Q: What does MS-PBEl give for Mg₂Co₃Ga in R-3m?
A: The E_f is -0.2 eV/atom.

Task: estimate the r²SCANh result for Sb₂Sc₂Se₃Te₃ in R3m.
Answer: calculated smallest valence-to-conduction band gap at the same k-point 1.067 eV

Task: estimate the SevenNet-l3i5 (machine-learned potential) result for Au2Ag3 in R-3m (remark: without LO-TO splitting).
Answer: maximum zone-center phonon frequency (no LO-TO splitting) 144 cm-1

Q: What does HISS give for Ta₅WCo₄ in P4/mmm (remark: doubtful: a missing or small moment may come from starting with too little spin, or none)?
A: The density of electronic states g(E) within roughly 0.2 eV on either side of the Fermi level is 0.603 states/eV per atom.